{"compound": "KGd(SO4)2·H2O", "space_group": "P2_1/c, monoclinic", "method": "DFT (r2SCAN)", "remark": "without LO-TO splitting", "ω_max(Γ) [1/cm]": 3664}
{"compound": "InBiSr2O6", "space_group": "P2_1/c, monoclinic", "method": "DFT (r2SCAN)", "electron–LO-phonon coupling constant αe": 1.79, "conduction-band polaron binding energy [meV]": 96, "electron polaron mass [m₀]": 0.74, "Fröhlich polaron coupling constant for holes": 3.96, "polaronic binding energy of a hole [meV]": 220, "effective mass of the hole polaron [m₀]": 6.4}
{"compound": "Sn2ZnBeAs4", "space_group": "I-42m, tetragonal", "method": "DFT (r2SCAN)", "frequency of the strongest IR mode [1/cm]": 482, "IIR of the strongest band [km/mol]": 458, "total IR intensity [km/mol]": 1451, "ωLO,max [1/cm]": 487}
{"compound": "LaO2", "space_group": "P-1, triclinic", "method": "DFT (r2SCAN)", "per-axis rms displacement of La atoms from equilibrium at 298 K [Å]": 0.078, "per-axis rms displacement of O atoms from equilibrium at 298 K [Å]": 0.113}
{"compound": "Mn4CsCl9", "space_group": "I4_1/a, tetragonal", "system": "at 300 kelvin", "method": "r2SCAN+U+rVV10", "κph [W m-1 K-1]": 0.74, "lattice thermal conductivity without isotope scattering [W m-1 K-1]": 0.75, "polycrystalline lattice thermal conductivity (100 nm grain size) [W m-1 K-1]": 0.64, "thermal diffusivity due to phonons [mm²/s]": 0.47, "CV [MJ/(m³ K)]": 1.59, "Cv-weighted anharmonic phonon linewidth as % of frequency": 5.2}
{"compound": "In2BiS4", "space_group": "Imma, orthorhombic", "method": "HSE06+SOC", "undoped a-axis Seebeck coefficient at 300 K [uV/K]": -1, "undoped a-axis Seebeck coefficient at 600 K [uV/K]": -3, "undoped a-axis Seebeck coefficient at 900 K [uV/K]": -6, "Seebeck coefficient Sb of the undoped material at 300 K [uV/K]": -8, "Seebeck coefficient Sb of the undoped material at 600 K [uV/K]": -15, "Seebeck coefficient Sb of the undoped material at 900 K [uV/K]": -19}
{"compound": "GaIn3N4", "space_group": "Cm, monoclinic", "system": "p-type carriers", "method": "r2SCAN+SOC", "remark": "The undoped crystal's own electrons and holes change the coefficient by 10 μV/K or more up to 10¹⁹ per cm³ at 600 K and up to 10²⁰ at 900 K, and the second set's often at heavier doping and lower temperature too. Those values, of which some even have their sign reversed, hang on the gap, and on giving electrons and holes the same relaxation time. r2SCAN usually makes a gap too narrow. HSE06 gives these bands a gap of 1.02 eV", "Seebeck coefficient at 600 K and a carrier concentration of 1e+18 cm⁻³ [uV/K]": -135, "Seebeck coefficient at 600 K and a carrier concentration of 1e+19 cm⁻³ [uV/K]": 429, "Seebeck coefficient at 600 K and a carrier concentration of 1e+20 cm⁻³ [uV/K]": 301, "Seebeck coefficient at 600 K and a carrier concentration of 1e+21 cm⁻³ [uV/K]": 148}
{"compound": "MoAgO3F", "space_group": "P2_1/m, monoclinic", "system": "p-type carriers", "method": "HSE06+SOC", "Seebeck coefficient at 600 K and a carrier concentration of 1e+18 cm⁻³ [uV/K]": 828, "Seebeck coefficient at 600 K and a carrier concentration of 1e+19 cm⁻³ [uV/K]": 630, "Seebeck coefficient at 600 K and a carrier concentration of 1e+20 cm⁻³ [uV/K]": 432, "Seebeck coefficient at 600 K and a carrier concentration of 1e+21 cm⁻³ [uV/K]": 236}